DFT results

HSE06 gives InSb (space group Cmcm) (remark: doubtful: it includes the strain energy of another functional's geometry) a ΔE_f of 0.0 eV atom⁻¹. Experimentally, InSb (zincblende, F-43m) has a formation enthalpy of -30.5 kJ/mol (300 K).

PBEsol+U gives double perovskite strontium nickel tungstate (space group I4/m, No. 87) a net magnetization of 0.2 μ_B/atom.